Simulation summary

orthorhombic Ba2MgBiSb [Cmc2_1, No. 36], Bi(Sb), Δμ at the growth limit of lowest defect ΔHf by r2SCAN+rVV10 with HSE06 band edges => formation energy with Fermi level at valence band top (charge 0) -0.01 eV
BaTiO3(100) [P4mm]/MoS2(0001) [P6_3/mmc] heterojunction by r2SCAN+rVV10 with HSE06 band edges => valence offset (film less substrate) -1.37 eV, conduction offset (film less substrate) 0.46 eV
Al(001) on LiAlO2(100) (γ-LiAlO2 structure) by r2SCAN+rVV10 => spacing 2.18 Å
orthorhombic SrMnF4 [Cmcm, No. 63] by r2SCAN with spin–orbit coupling => orbital moments (spins along c, Mn) 0.002 μB, orbital moments (spins along [−0.58 1 0], Mn) 0.002 μB
orthorhombic Cs2CoCrS4 [Fddd, No. 70] by HSE => computed band gap 1.13 eV
hexagonal Mg3Au [P6_3/mmc, No. 194], gold-197 Mössbauer spectra by r²SCAN => quadrupole splitting (Au) -0.69 mm/s, field gradient Vzz (Au) -6.51 ×10²¹ V/m², field gradient's asymmetry (Au) 0.00
monoclinic Mg(IO3)2 [P2_1, No. 4] by r²SCAN => electron polaron mass 3.3 m_e, hole polaron mass 18 m_e
monoclinic Na2Ga2GeO6 [C2/m, No. 12], Sm(Na), Δμ at the growth limit of lowest defect ΔHf by r2SCAN with HSE06 band edges (remark: further charges may be stable) => formation energy with Fermi level in mid gap 0.88 eV
orthorhombic BaIrSb2 [Cmcm, No. 63] by r2SCAN+rVV10 => quadrupole coupling size (Ir) 129 MHz, highest NQR line (Ir) 68.4 MHz
monoclinic Sc4Co2Ga5 [P2/m, No. 10] by r2SCAN with spin–orbit coupling => orbital moments (spins along [−0.53 0 1], Co) 0.055 μB, orbital moments (spins along [1 0 0.38], Co) 0.052 μB
La2AuScTe5 [Cmc21], 197Au Mössbauer spectrum by r2SCAN+rVV10 => quadrupole splitting (Au) 1.40 mm/s, field gradient Vzz (Au) 12.7 ×10²¹ V/m², field gradient's asymmetry (Au) 0.49
monoclinic SnNb2O6 [C2/c, No. 15], Sn(i), Δμ at the growth limit of lowest defect ΔHf by r2SCAN with HSE06 band edges (remark: further charges may be stable) => formation energy with Fermi level in mid gap 1.20 eV
cubic Li3NbO4 [I-43m, No. 217], N(O), growth environment most conducive to this defect, lattice site 8c (0.11, 0.11, 0.11) by r2SCAN with HSE06 band edges (remark: further charges may be stable) => formation energy with Fermi level at valence band top (charge +2) -0.94 eV
Cd0.35Zn0.65SnAs2 [I-42d], random alloy by HSE => computed band gap 0.57 eV
orthorhombic La3Mg2Pt2AuIn [Amm2, No. 38] by r²SCAN => field gradient Vzz (Au) -5.87 ×10²¹ V/m², field gradient's asymmetry (Au) 0.37, quadrupole coupling size (Au) 77.7 MHz, highest NQR line (Au) 39.7 MHz
tetragonal Mn5ZnGa2 [I4/mmm, No. 139] by r²SCAN => energy above hull 45 meV/atom
tetragonal LuNbOs2 [P4/mmm, No. 123], osmium-189 Mössbauer spectra by r²SCAN => quadrupole coupling (Os) 4.11 mm/s, field gradient Vzz (Os) 5.77 ×10²¹ V/m², field gradient's asymmetry (Os) 0.00
Tl2Pm2US6 [C2/m] by r2SCAN+rVV10 (remark: 4f levels left out) => formation energy with spin-orbit coupling -1.661 eV/atom
CaY3Ti4O12 [P1] by r2SCAN+U => energy above hull 0.0 meV/atom
orthorhombic NiPd3 [Pmm2, No. 25] by r²SCAN => states at the Fermi level per eV per atom of its element (Ni 3d) 1.24, states at the Fermi level per eV per atom of its element (Pd 4d) 0.91
Cu2MnGaTe4 [I-42m] by r2SCAN with spin–orbit coupling => orbital moments (spins along c, Mn) 0.041 μB, orbital moments (spins along c, Te) 0.018 μB, orbital moments (spins along a, Mn) 0.034 μB, orbital moments (spins along a, Te) 0.020 μB
R-Nb2O5 [C2/m], electrons by PBEsol on HSE06 bands (remark: Along at least one direction, the mobility isn't converged; The power factor isn't converged with the carriers' mesh of wavevectors) => drift mobility at 300 K 110 cm²/(V s), weighted mobility at 300 K 78 cm²/(V s), diffusion coefficient at 300 K 2.8 cm²/s, momentum relaxation time at 300 K 44 fs, conductivity mass at 300 K 0.69 m_e, density of states mass of all valleys at 300 K 0.79 m_e
monoclinic NiAuGa [C2/m, No. 12], gold-197 Mössbauer spectra by r²SCAN => quadrupole splitting (Au) -1.96 mm/s, field gradient Vzz (Au) -18.1 ×10²¹ V/m², field gradient's asymmetry (Au) 0.35
hexagonal MoSeS [P-6m2, No. 187] by r2SCAN with spin–orbit coupling (remark: The undoped crystal's own electrons and holes change the coefficient by 10 μV/K or more up to 10¹⁸ per cm³ at 600 K and up to 10¹⁹ at 900 K, and the second set's often at heavier doping and lower temperature too. Those values hang on the gap, and on giving electrons and holes the same relaxation time. r2SCAN usually makes a gap too narrow. HSE06 gives these bands a gap of 0.97 eV) => undoped conductivity over relaxation time (300 K) 1.1e-05 ×10¹⁸ per Ω m s